Computed values

| formula | symmetry | case | functional | remark | result |
|---|---|---|---|---|---|
| (101) facet of SiO2 in the α-cristobalite phase capped with 4.9 OCH3 per nm² | - | O atom (in CO; bonded to C) of reacted CO (turned into C2H3O (with CH3 from the slab, on O)), 0.61 nm⁻² coverage | r2SCAN ΔSCF on r2SCAN+rVV10 geometries | not checked against measurements; other products may be lower | ΔBE(O 1s) vs. O bonded to C in CO(g) -6.07 eV; initial-state component of the O 1s binding energy shift with respect to O bound to C in gaseous CO -3.66 eV; final-state component ΔE_final of the O 1s shift from O bonded to C in CO gas -2.41 eV |
| (-111)-oriented monoclinic HfO2 after surface hydroxylation (2.3 × 10¹⁴ terminal and 2.3 × 10¹⁴ bridging OH groups/cm²) | - | C atom (bonded to H and 2 C; one of 5 alike) of intact adsorbed PhSH, 0.76 nm⁻² coverage | PBEsol ΔSCF on r2SCAN+rVV10 geometries | not checked against measurements | core-level C 1s binding-energy shift (relative to C bonded to H and 2 C in gaseous PhSH, a mean over 5 such atoms) -0.59 eV |
| HfZrO4 | Pc | Ti on Hf's site next to interstitial H, polar orthorhombic phase, Hf and Zr in alternate (001) planes, charge -3, spin 1, about C1 symmetry, nucleus: Hf with 7 O at 2.04 to 2.28 Å, 3.53 Å from the atom with the most spin | DD-PBE0 on HSE06 geometries | - | Voronoi atomic spin population ρ 0.002 electrons |
| monoclinic ZrO2 | P21/c | Ti on Zr's site next to a vacancy of O, charge -1, spin 1/2, on the O site with 3 Zr at a mean 2.09 Å, about C1 symmetry, nucleus: Zr with 6 O at 2.04 to 2.29 Å, 3.36 Å from the atom with the most spin | DD-PBE0 on HSE06 geometries | hardly checked against measurements for such a metal; the isotropic part is numerically unsure by about 3 MHz; the isotropic part lacks core polarization | isotropic ⁹¹Zr HFCC 15.1 MHz |
| pristine Ru(0001) | - | band of the rock of CH3 bonded to Ru and Si (the 2nd highest in wavenumber of 3 such; one mode per cell) at the reacting site before the step SiMe3* → SiMe2* + Me* (earlier: SiMe3(NMe2) dissociates at its bond to NMe2), A_cell = 1.0 nm² | PBEsol | not checked against measurements | per-cell infrared absorption intensity for light polarized normal to the surface 0.2 km/mol |
| SiH2(NEt2)2 adsorbed on Si(111), with one Cl on each top Si atom | - | molecular adsorbate, areal density 0.65 nm⁻² | RPBE-D3//r2SCAN+rVV10 | not checked against measurements; the gap nearly closes, so it's sensitive to the cell and method | energy of adsorption, negative when adsorption is favorable -0.53 eV |
| pristine Ir(111) | - | band of the symmetric C-H stretch of CH3 bonded to Ir (one mode per cell) at the reacting site before the step Me* → CH2* + H* (earlier: Me is adsorbed alone), A_cell = 1.0 nm² | r2SCAN+rVV10 | not checked against measurements | per-cell infrared absorption intensity for light polarized normal to the surface 4.5 km/mol |
| amorphous indium gallium zinc oxide with an atomic ratio of In:Ga:Zn = 1:4:1 | - | O atom (bonded to 1 In and 2 Ga; 3.84 Å from the defect) at interstitial H (charge -1; as H on metal; nearest metals In at 1.8 Å, Ga at 2.2 Å, Ga at 2.5 Å, Ga at 2.7 Å and In at 2.8 Å) | HSE06 on r2SCAN geometries | such values missed their lab check; a learned potential made the glass; usually not the lowest form at this charge; includes a lasting rearrangement of the glass | C_Q(¹⁷O) 4.27 MHz |